{"compound": "an O vacancy near the interface of nitrided SiO2 on the polar faces of 4H-SiC", "system": "0.4 Å into the amorphous SiO2 from interface 1, the Si face, (0001), of 4H-SiC against nitrided SiO2, total charge 0, reaction: Si-Si + HF → Si-F + H-Si", "method": "HISS + transition-state theory with a kT/h prefactor", "remark": "one path at one site in one model; may include a change elsewhere in the stack; not checked against measurements", "log10 of the zero-point-corrected forward rate per second (at 125 °C)": 0.0, "log10 of the zero-point-corrected forward rate per second (at 400 °C)": 5.5, "log10 of the zero-point-corrected reverse rate per second (at 125 °C)": -20.0, "log10 of the zero-point-corrected reverse rate per second (at 400 °C)": -6.3}
{"compound": "pristine Si-N bond near the interface of nitrided SiO2 on the Si(001) substrate", "system": "0.0 Å into the amorphous SiO2 from interface 2, total charge 0, reaction: Si-N + H2 → Si-H + H-N", "method": "HSE06 + transition-state theory with a kT/h prefactor", "remark": "one path at one site in one model; not checked against measurements", "log10 of the zero-point-corrected forward rate per second (at 125 °C)": -8.2, "log10 of the zero-point-corrected forward rate per second (at 400 °C)": 0.7, "log10 of the zero-point-corrected reverse rate per second (at 125 °C)": -0.9, "log10 of the zero-point-corrected reverse rate per second (at 400 °C)": 5.0}